DFT results

Rh2In3 in P-3m1, at 16 GPa by r2SCAN+rVV10 -> mean atomic volume 17.2 Å³ per atom
Mg6Ir2Rh in P-3m1 by HSE06 -> mean atomic volume 16.3 Å³ per atom
Nb-V-Mo compound Nb$_3$VMo$_4$ in P4/mmm, #123 by PET-OMat-S (machine-learned potential) -> mean atomic volume 16.3 Å³ per atom
Nb-Rh-Cu compound NbRh$_2$Cu in P4/mmm, #123 by vdW-DF3-opt1 -> mean atomic volume 13.9 Å³ per atom
Hf$_2$TiS$_5$Se in Cm, #8 by HSE06+D3(BJ) -> mean atomic volume 20.6 Å³ per atom
yttrium phosphide YP$_5$ in P2$_1$/m, #11 by SG4 -> mean atomic volume 19.2 Å³ per atom
In$_4$Ga$_3$Sb$_3$As$_4$ in R3m, #160 by HSE06 -> mean atomic volume 28.8 Å³ per atom
hafnium tantalum oxide Hf$_3$TaO in Pm$\bar{3}$m, #221, uniaxially strained by +3% along [110] by PET-OMat-S (machine-learned potential) -> mean atomic volume 17.7 Å³ per atom